Calculated properties

tetragonal Nb2VCN2 (space group I4/mmm) by PBEsol (remark: without LO-TO splitting) -> maximum zone-center phonon frequency (no LO-TO splitting) 774 cm⁻¹
monoclinic GeSiO4 (space group Pc), (010) slab, 7.1 Å thick film by WC -> IP 7.86 eV
moncheite (platinum ditelluride), (10-10) slab, 14.0 Å thick film by SevenNet-l3i5 (machine-learned potential) -> specific surface energy 0.40 J m-2
TlSe-type thallium indium sulfide, (100) slab, 7.7 Å thick film by r2SCAN -> mean nearest-neighbor separation 2.676 angstrom, geometric slab thickness excluding atomic radii 6.525 angstrom, minimum distance between any two atoms 2.462 angstrom
SnSi5C6 (space group P3m1), neutral H interstitial, 36-atom cell, from the pure elements by PBEsol (remark: doubtful: it includes the strain energy of another functional's geometry) -> E_f 1.96 eV
delta-AuSn, (11-20) slab, 4.3 Å thick film by PBE -> specific surface energy 0.66 J m-2
orthorhombic Ti2N2O (space group Cmc21), (010) slab, 12.1 Å thick film by PBE -> IP 4.65 eV
β-tin-type indium(III) antimonide, (100) slab, 14.5 Å thick film by PBEsol -> WF 4.26 eV; vs experiment: InSb (zinc blende, F-43m): work function 4.77 eV
Sb6SSe4Te4, Si-for-Sb substitution (Si_Sb) (site 3 of 4) in a sheet, doped with 5.56% silicon by PBEsol+D3(BJ) (remark: doubtful) -> WF 4.74 eV
tetragonal Pb2HfRuO6 (space group P4/mmm) by PBE -> E_f -1.75 eV per atom
AlIn2Ga5As8 (space group Cm) by MACE-MPA-0 (machine-learned potential) -> aggregate compressional wave velocity V_P 4.396 km s⁻¹, polycrystalline transverse sound velocity 2.343 km s⁻¹, θ_D from elastic constants 266.2 K
monoclinic Sn2GeN4 (space group P21/m) by PBEsol -> density 5.733 g/cm3, mean nearest-neighbor separation 1.922 angstrom, unit cell dimension a 8.519 angstrom, unit cell dimension b 3.308 angstrom, c-axis lattice parameter 8.605 angstrom, conventional-cell β 119.0 deg
rhombohedral KO3Br (space group R3m), (11-20) slab, 6.0 Å thick film by PBE -> mean nearest-neighbor separation 1.899 angstrom, geometric slab thickness excluding atomic radii 5.034 angstrom, minimum distance between any two atoms 1.682 angstrom
monoclinic Sn4S7Se (space group Cm), free-standing 2D crystal, number of layers: 1 by PBE+D3 (remark: doubtful) -> electron affinity (EA) 5.55 eV
hexagonal diamond elemental silicon (space group P63/mmc), (10-10) slab, d_slab = 16.6 Å, hydrogen termination by revTPSS -> electron affinity (EA) 3.96 eV
orthorhombic SnSeO4 (space group Pnma), Bi-for-Sn substitution (Bi_Sn), 1 of 4 replaced by rSCAN (remark: doubtful: it includes the strain energy of another functional's geometry) -> substitution energy E_sub 0.85 eV
monoclinic GeCSi2O8 (space group C2) by r2SCAN -> atomic volume 11.7 Å3/atom
monoclinic NbVO5 (space group Cc) by PBE -> calculated maximum gap around the Fermi energy 2.034 eV, calculated energy gap between occupied and unoccupied states 2.034 eV
zinc blende SiGe (space group F-43m) by rSCAN -> θ_D from elastic constants 477.7 K
Rb2ClI (space group P4/mmm) by PET-OMat-S+D3(BJ) (machine-learned potential) -> minimum optical phonon frequency ω_min at the Γ point (imaginary modes negative) 44.34 cm⁻¹
NbW3S4Se4, free-standing 2D crystal by SevenNet-l3i5 (machine-learned potential) -> E_f -0.75 eV per atom
trigonal Ga5AlP3Sb3 (space group P3m1), Ge-for-Ga substitution (Ge_Ga) (site 3 of 5), doped with 5% germanium by PBE (remark: doubtful: the moment doesn't fit the electron count, so bands are partly filled on this k-mesh) -> calculated energy gap between occupied and unoccupied states 0.000 eV
Hf2SSe2Te (space group P3m1) by PBE+D3(BJ) -> E_f -1.28 eV per atom
TiSnGeSiO8 (space group P1) by PBEsol -> G_VRH 12.62 GPa, Hill-averaged Young's modulus 27.10 GPa, frequency of the highest optical mode at Γ in the computed cell 1059 cm⁻¹, aggregate compressional wave velocity V_P 3.065 km s⁻¹, polycrystalline transverse sound velocity 2.080 km s⁻¹, θ_D from elastic constants 254.2 K
monoclinic ZrSnGeSiO8 (space group Pm) by HSE06@PBE -> calculated maximum gap around the Fermi energy 3.734 eV, calculated energy gap between occupied and unoccupied states 3.734 eV
monoclinic LaYTa2O8 (space group C2) by HSE06@PBE -> calculated bandgap energy 5.99 eV
rhombohedral Ge2C3 (space group R3m), free-standing 2D crystal, 2 layers thick by rev-vdW-DF2 (remark: doubtful) -> WF 4.80 eV
trigonal W2Ag (space group P-3m1), (11-20) slab, 6.9 Å thick film by PBE -> density of electronic states g(E) within roughly 0.2 eV on either side of the Fermi level 0.949 states/eV per atom
Na2BrF (space group P4/mmm), (110) surface, 5.6 Å film by HSE06@PBE -> calculated bandgap energy 6.17 eV
CdZnS2 (space group P3m1), (11-20) surface, 7.9 Å film by LDA -> IP 6.33 eV
gamma-lithium metaaluminate, (001) slab, 7.9 Å thick film by LAK -> IP 6.66 eV
monoclinic MnFeP2S6 (space group C2), free-standing 2D crystal, number of layers: 1 by rev-vdW-DF2 -> density of electronic states g(E) within roughly 0.2 eV on either side of the Fermi level 0.780 states/eV per atom, spin polarization near E_F -0.86 %, highest spin magnetic moment among all atomic sites 3.961 μ_B